Computed values

At the HSE06 level, rhombohedral CeRbSe2(11-20) surface (R-3m, rhombohedral) (thickness t = 4.3 Å) shows a largest local magnetic moment (spin contribution) of 0.987 μ_B.
According to PBEsol, the point defect P_S (next to 2 Ac, 3 Na and 1 Y) in monoclinic YAcNa2S4 (P2/m, monoclinic) (substituted fraction x = 1/16) (remark: doubtful: differences from other cells or methods may come from unequal k-meshes, smearings or other settings) has a largest local magnetic moment (spin contribution) of 0.511 μ_B.
At the PBEsol level, double perovskite TaHoBa2O6 shows a largest local magnetic moment (spin contribution) of 3.837 μ_B.
According to HSEsol, rhombohedral TlVF2(11-20) surface (R-3m, rhombohedral) (thickness t = 4.9 Å) has a largest local magnetic moment (spin contribution) of 2.420 μ_B.